compound; symmetry; theory; result
trigonal RhZnAgF6; P-31c; HSE06; calculated energy gap 3.9 eV
hexagonal Sn4Y5; P6_3/mcm; r2SCAN; "interband contribution to ε2 at 0.5 eV 57; interband contribution to ε2 at 0.75 eV 44; interband contribution to ε2 at 1 eV 20; interband contribution to ε2 at 1.25 eV 15; interband contribution to ε2 at 1.5 eV 14; interband contribution to ε2 at 2 eV 18"
trigonal K2FrH3; P-3m1; r2SCAN; r2SCAN-calculated gap in the absence of spin-orbit effects 2.72 eV
tetragonal Mg4Y; I4/m; r2SCAN; "absorption cross section per particle volume (C_abs/V) for a small sphere immersed in water, 400 to 700 nm 16 μm²/μm³; absorption cross section per particle volume (C_abs/V) for a small sphere immersed in water, 700 to 1350 nm 4.4 μm²/μm³"
hexagonal CoMnAs; P-62m; r2SCAN; "elastic constant C11 215 GPa; elastic constant C12 70.4 GPa; elastic constant C13 102 GPa; elastic constant C33 233 GPa; elastic constant C44 56.7 GPa"
LiTl2SrBr5; Cmc21; r2SCAN+rVV10; "average volume of lithium atoms by Bader partitioning 3.9 Å³; average volume of thallium atoms by Bader partitioning 31.3 Å³; average volume of strontium atoms by Bader partitioning 19.3 Å³; average volume of bromine atoms by Bader partitioning 39.5 Å³"
trigonal Y3As2S; P-3m1; r2SCAN; "Y-4d N(EF) per eV per Y atom 0.40; As-4s N(EF) per eV per As atom 0.002; As-4p N(EF) per eV per As atom 0.078; S-3p N(EF) per eV per S atom 0.049"
tetragonal MoHfMgO6; P4_2nm; r2SCAN; splitting of the top two valence bands 0.24 eV